We ran ωB97X-D3(BJ) on the gas-phase ligand exchange Ru(Me-amd)2(CO)2 + Si2H6 → RuH(Me-amd)(CO)2 + CH3NC(CH3)N(CH3)SiH2SiH3 (Me-amd: N,N'-dimethylacetamidinate) and found that its r(Ru–N) of the reacting bond in the first reactant is 2.09 Å, its first-reactant Mayer bond order for the Ru–N bond that undergoes reaction is 1.02, its net charge on the Ru atom in reactant 1 by Hirshfeld partitioning is 0.42 e, its Si–H bond length (reacting bond, second reactant) is 1.49 Å, its MBO of the reacting Si–H bond in reactant 2 is 0.95 and its net atomic charge of the reacting Si in reactant 2 by Hirshfeld partitioning is 0.2 e.
When the transition state of the gas-phase silylation Ru(Me-amd)2(CO)2 + Si2H6 → Ru(Me-amd)(SiH3)(CO)2 + SiH3N(C(CH3)(NCH3))(CH3) (singlet path; Me-amd: N,N'-dimethylacetamidinate) is calculated with ωB97X-D3(BJ), the r(Ru–N) for the bond being broken is 2.07 Å, the Mayer bond order of the breaking Ru–N bond is 0.60, the silicon–silicon separation in the breaking bond is 2.36 Å, the Mayer BO (Si-Si, breaking) is 0.90, the d(Ru–Si) of the forming bond is 3.20 Å and the BO_Mayer(Ru–Si) of the forming bond is 0.14.
We ran ωB97X-D3(BJ) on gaseous Ru(NMe2) (name: (dimethylamido)ruthenium) and found that its distance between the ruthenium and nitrogen atoms is 1.889 Å.
When the product complex of the gas-phase ligand exchange Ru(Me-amd)2(CO)2 + Al(CH3)3 → Ru(Me-amd)(CH3)(CO)2 + Al(Me-amd)(CH3)2 (singlet; Me-amd: N,N'-dimethylacetamidinate) is calculated with ωB97X-D3(BJ), the Ru-N bond length (bond that breaks during the reaction) is 2.21 Å, the ruthenium-nitrogen bond order from Mayer analysis for the bond that the reaction breaks is 0.57, the Al-C bond length (bond that breaks during the reaction) is 3.86 Å, the aluminum-carbon bond order from Mayer analysis for the bond that the reaction breaks is 0.00, the Ru-C internuclear distance for the bond formed in going from reactants to products is 2.10 Å and the Mayer bond order for the ruthenium–carbon bond established in the course of the reaction is 1.04.
We ran ωB97X-D3(BJ) on the reactant complex of the gas-phase reaction Ru(cyclo[CHCHCHCHN])(EtCp) + Si(OH)(NH2)3 → Ru(OSi(NH2)3)(EtCp) + cyclo[CHCHCHCHNH] (singlet; second reactant: a molecular model of a silanol on nitride; surface modeled: silicon nitride) and found that its Ru-N bond length (bond that breaks during the reaction) is 2.17 Å, its ruthenium-nitrogen bond order from Mayer analysis for the bond that the reaction breaks is 0.39, its H-O bond length (bond that breaks during the reaction) is 0.98 Å, its hydrogen-oxygen bond order from Mayer analysis for the bond that the reaction breaks is 0.92, its Ru-O internuclear distance for the bond formed in going from reactants to products is 4.14 Å and its Mayer bond order for the ruthenium–oxygen bond established in the course of the reaction is 0.00.
When gaseous Ru(tBu-dad) (name: (1,4-di-tert-butyl-1,4-diazabutadiene)ruthenium) is calculated with ωB97X-D3(BJ) (remark: a ground state's spin is unsure), the distance from central Ru to ligand N is 1.891 Å and the θ(N–Ru–N) is 83 degrees.
We ran ωB97X-D3(BJ) on gaseous Ru(NMe2)3⁻ (singlet, anion of: tris(dimethylamido)ruthenium) and found that its distance from central Ru to ligand N is 1.893 Å and its θ(N–Ru–N) is 120 degrees.
When the reactant complex of the gas-phase oxygen transfer Ru(C6H6) + N2O → RuO(C6H6) + N2 (on the triplet surface) is calculated with ωB97X-D3(BJ), the Ru–N bond length (additional bond between the reactants) is 2.20 Å, the MBO(Ru–N) for the additional bond between reactants 1 and 2 is 0.43, the Hirshfeld partial charge summed over the first reactant's atoms is 0.39 e and the sum of atomic spin populations over the first reactant is 1.03.
When the gas-phase reaction Ru(dmpd)2 + Si(NH2)4 → Ru(NHSi(NH2)3)(dmpd) + Hdmpd (second reactant: a molecular model of an amino group; surface modeled: silicon nitride; Hdmpd: 2,4-dimethyl-1,3-pentadiene, dmpd: 2,4-dimethylpentadienyl) is calculated with ωB97X-D3(BJ) (remark: the new group bends back onto the metal, which a surface may not allow), the newly formed Ru–N bond distance in product 1 is 1.96 Å, the BO_Mayer(Ru–N) of the new bond in product 1 is 0.68 and the first product's Hirshfeld charge on ruthenium is 0.36 e.
We ran ωB97X-D3(BJ) on the gas-phase ligand exchange Ru(Me-amd)2(CO)2 + AlH3 → RuH(Me-amd)(CO)2 + AlH2(Me-amd) (Me-amd: N,N'-dimethylacetamidinate) and found that its r(Ru–N) of the reacting bond in the first reactant is 2.09 Å, its first-reactant Mayer bond order for the Ru–N bond that undergoes reaction is 1.02, its net charge on the Ru atom in reactant 1 by Hirshfeld partitioning is 0.42 e, its Al–H bond length (reacting bond, second reactant) is 1.59 Å, its MBO of the reacting Al–H bond in reactant 2 is 0.95 and its Al Hirshfeld charge (reactant 2) is 0.49 e.
When gaseous Ru(NMe2)2⁻ (quartet, anion of: bis(dimethylamido)ruthenium) is calculated with ωB97X-D3(BJ) (remark: a ground state's spin is unsure), the distance from central Ru to ligand N is 2.013 Å and the θ(N–Ru–N) is 180 degrees.
When the gas-phase protolysis Ru(C2H5)Cp(CO)2 + HN(CH3)2 → Ru(N(CH3)2)Cp(CO)2 + C2H6 is calculated with ωB97X-D3(BJ), the newly formed Ru–N bond distance in product 1 is 2.07 Å, the BO_Mayer(Ru–N) of the new bond in product 1 is 0.82, the first product's Hirshfeld charge on ruthenium is 0.38 e, the length of the newly formed H–C bond in the second product is 1.10 Å and the H–C Mayer bond order in the second product (new bond) is 0.98.
We ran ωB97X-D3(BJ) on gaseous Ru(NH2) (name: amidoruthenium) and found that its distance between the ruthenium and nitrogen atoms is 1.901 Å.
We ran ωB97X-D3(BJ) on gaseous Ru(NH2)⁻ (triplet, anion of: amidoruthenium) (remark: a ground state's spin is unsure) and found that its distance between the ruthenium and nitrogen atoms is 1.953 Å.
We ran ωB97X-D3(BJ) on the gas-phase ligand exchange Ru(Me-amd)2(CO)2 + SiH2Cl2 → Ru(Me-amd)Cl(CO)2 + SiH2ClN(C(CH3)(NCH3))(CH3) (Me-amd: N,N'-dimethylacetamidinate) and found that its r(Ru–N) of the reacting bond in the first reactant is 2.09 Å, its first-reactant Mayer bond order for the Ru–N bond that undergoes reaction is 1.02, its net charge on the Ru atom in reactant 1 by Hirshfeld partitioning is 0.42 e, its Si–Cl bond length (reacting bond, second reactant) is 2.04 Å, its MBO of the reacting Si–Cl bond in reactant 2 is 1.18 and its Si Hirshfeld charge (reactant 2) is 0.35 e.